First-principles data

Lu<sub>2</sub>IClBr<sub>4</sub> [P1, no. 1] was studied in TASK (remark: doubtful), where its m<sub>e</sub>* equals 1.08 mₑ.
Within r2SCAN meta-GGA, InGa<sub>4</sub>AlN<sub>6</sub> (indium gallium aluminum nitride) [P3m1, no. 156] is found to have a m<sub>e</sub>* of 0.19 mₑ.
Within DFT (PBEsol), YBiCu2O4 [P-3m1] ((1,1) superlattice) is found to have a m<sub>e</sub>* of 0.60 mₑ.
Li<sub>2</sub>MoOF<sub>5</sub> [Cm, no. 8] was studied in DFT (PBEsol) (remark: doubtful), where its m<sub>e</sub>* equals 6.02 mₑ.
Within HLE16, Na<sub>3</sub>GaI<sub>4</sub> (sodium gallium iodide) [I4/mmm, no. 139] is found to have a m<sub>e</sub>* of 0.45 mₑ.
Within DFT (PBEsol), Cd<sub>3</sub>Zn<sub>2</sub>S<sub>3</sub>Se<sub>2</sub> [R3m, no. 160] is found to have a m<sub>e</sub>* of 0.10 mₑ.
Within r2SCAN meta-GGA, MgAl2TiO6 [R3] (remark: doubtful) is found to have a m<sub>e</sub>* of 4.44 mₑ.
Ga2AlPSb2 [Imm2] was studied in WC, where its m<sub>e</sub>* equals 0.25 mₑ.
Hf<sub>2</sub>S<sub>4</sub>BrCl<sub>3</sub> [P1, no. 1] was studied in rVV10 (remark: doubtful), where its m<sub>e</sub>* equals 2.72 mₑ.
Within DFT (PBEsol), Ba<sub>2</sub>AlGa<sub>3</sub>Te<sub>8</sub> (barium aluminum gallium telluride) [P-42m, no. 111] is found to have a m<sub>e</sub>* of 0.23 mₑ.
BaBeSnO4 [Cm] was studied in r2SCAN meta-GGA, where its m<sub>e</sub>* equals 0.47 mₑ.
Na<sub>2</sub>Ca<sub>2</sub>AsP [P-4m2, no. 115] was studied in r2SCAN meta-GGA (remark: doubtful), where its m<sub>e</sub>* equals 0.64 mₑ.
Within r2SCAN+rVV10+SOC, Sr<sub>4</sub>Cl<sub>3</sub>FAt<sub>4</sub> [I-42m, no. 121] is found to have a m<sub>e</sub>* of 0.26 mₑ.
Sr3VO4 [P2/c] was studied in r2SCAN meta-GGA, where its m<sub>e</sub>* equals 0.92 mₑ.
Within DFT-LDA, KRb3Tl4S4 [P3m1] is found to have a m<sub>e</sub>* of 0.28 mₑ.
Within r2SCAN+D4, Rb<sub>5</sub>H<sub>4</sub>Cl [Immm, no. 71] is found to have a m<sub>e</sub>* of 0.60 mₑ.
Within DFT (PBEsol), Li<sub>2</sub>PbSSe<sub>2</sub> [Cmc2<sub>1</sub>, no. 36] is found to have a m<sub>e</sub>* of 0.64 mₑ.
Within r2SCAN+D4, SrAcInO<sub>4</sub> (strontium actinium indium oxide) [I4mm, no. 107] is found to have a m<sub>e</sub>* of 0.33 mₑ.
Within HISS, ZnHg4Se4Te [I-4m2] is found to have a m<sub>e</sub>* of 0.04 mₑ.
SrZn2O3 [Immm] was studied in DFT (PBEsol), where its m<sub>e</sub>* equals 0.27 mₑ.
Within r2SCAN meta-GGA, Mg<sub>2</sub>Cd<sub>2</sub>Sn<sub>2</sub>Se<sub>5</sub>S [Cm, no. 8] (remark: doubtful) is found to have a m<sub>e</sub>* of 0.25 mₑ.
MgSc<sub>2</sub>ZrO<sub>6</sub> (magnesium scandium zirconium oxide) [R3, no. 146] was studied in r2SCAN meta-GGA, where its m<sub>e</sub>* equals 2.10 mₑ.
potassium hexafluoroaurate (KAuF<sub>6</sub>) [R-3, no. 148] was studied in r2SCAN+D3(BJ)-ATM (remark: doubtful), where its m<sub>e</sub>* equals 5.66 mₑ.
Rb<sub>4</sub>PdPtSe<sub>4</sub> (rubidium palladium platinum selenide) [C2/m, no. 12] was studied in DFT (PBEsol), where its m<sub>e</sub>* equals 0.63 mₑ.